formula	space group	case	functional	remark	result
Mo5RuAgAl	Pmm2	neutral Mo-on-Ag antisite, 32-atom cell	PBEsol	doubtful: the average over energy may be far from the value at the Fermi level itself, and can even change the other way	density of states within about 0.4 eV of the Fermi level 0.657 states/eV per atom
(010) IrSnTe₄ surface	C2/m	6.1-Å-thick slab	optB88-vdW	-	work function 4.93 eV
Ba₂LaRuO₆	R3̄	N_O, 1 out of 18	r2SCAN	not the ground state	substitution energy 4.21 eV
Sr₂PdNi₃Sn₄	P4̄m2	neutral v_Sn (site 2 of 3), supercell size: 30 atoms, reference: pure elements	HSE06	doubtful: it includes the strain energy of another functional's geometry	defect formation energy 2.24 eV
potassium hexafluorotechnetate(IV) (K₂TcF₆)	P3̄	-	PBEsol	doubtful: the average over energy may be far from the value at the Fermi level itself, and can even change the other way	density of states within about 0.4 eV of the Fermi level 0.920 states/eV per atom
Ti₄VGe₃	I4/mcm	-	PBEsol	-	density of states within about 0.4 eV of the Fermi level 0.873 states/eV per atom; shear modulus (Hill average) 83.89 GPa; Young's modulus (Hill average) 213.1 GPa; elastic constant C11 301.4 GPa; elastic constant C12 107.1 GPa; elastic constant C13 75.43 GPa
Cd₄MnS₄Se	I4̄	-	PBEsol	-	elastic constant C33 72.29 GPa; elastic constant C44 24.32 GPa; largest spin moment on one atom 4.128 μB; Poisson's ratio (Hill average) 0.373; longitudinal speed of sound in a polycrystal 4.122 km/s; transverse speed of sound in a polycrystal 1.857 km/s
MoNi5	F-43m	-	PBEsol	-	bulk modulus 251 GPa